{"formula": "Zr5Sn2C3", "sg": "R-3m", "xc": "PET-OMAD-S (machine-learned potential)", "bulk modulus [GPa]": 132}
{"formula": "AgCu2Mg4Rh", "sg": "R-3m", "xc": "SevenNet-0 (machine-learned potential)", "bulk modulus [GPa]": 77}
{"formula": "Br4Cs2Ge", "sg": "I4/mmm", "xc": "PBEsol", "bulk modulus [GPa]": 18}
{"formula": "Au9Zn2", "sg": "C2/m", "xc": "MACE-MPA-0 (machine-learned potential)", "bulk modulus [GPa]": 123}
{"formula": "FeNiPd", "sg": "C2/m", "xc": "EAM (force field)", "remark": "doubtful: it relaxed to a cell whose proportions differ from the given one's by over 8%", "bulk modulus [GPa]": 153}
{"formula": "HfSSe7Sn3", "sg": "Cm", "xc": "rVV10", "bulk modulus [GPa]": 32}
{"formula": "Ag4CuZn4", "sg": "I4/mmm", "xc": "MACE-MPA-0 (machine-learned potential)", "bulk modulus [GPa]": 86}
{"formula": "Au2ZnGa3", "sg": "Pn-3m", "xc": "PBEsol", "bulk modulus [GPa]": 95}
{"formula": "ZnPb2S2Se", "sg": "C2", "xc": "PET-OMAD-S (machine-learned potential)", "bulk modulus [GPa]": 47}
{"formula": "LuInPbCl6", "sg": "P312", "xc": "SevenNet-0 (machine-learned potential)", "bulk modulus [GPa]": 17}
{"formula": "AlCr3N2", "sg": "P6_3/mmc", "xc": "SevenNet-l3i5 (machine-learned potential)", "bulk modulus [GPa]": 111}
{"formula": "CuIr4Ni3", "sg": "P-1", "xc": "MACE-MPA-0 (machine-learned potential)", "bulk modulus [GPa]": 270}
{"formula": "CsNa2Sb", "sg": "Fm-3m", "xc": "r²SCAN", "bulk modulus [GPa]": 19}
{"formula": "CuPd5", "sg": "P-62m", "xc": "r²SCAN", "bulk modulus [GPa]": 178}
{"formula": "Nb2Ru", "sg": "P-3m1", "xc": "MACE-MPA-0 (machine-learned potential)", "bulk modulus [GPa]": 230}
{"formula": "Hf2O6SnSr", "sg": "R3", "xc": "MACE-MPA-0 (machine-learned potential)", "bulk modulus [GPa]": 54}